First-principles data

With r²SCAN, we obtain for an Ag interstitial defect (Ag_{i}) in alpha-quartz silica (charge +1, atom: O with 2 Si at 1.65 Å and 1 Ag at 2.23 Å, 2.2 Å from the defect) a ground-state q_Bader(O) of -1.58 e and a change in O Bader charge relative to the perfect crystal of 0.04 e.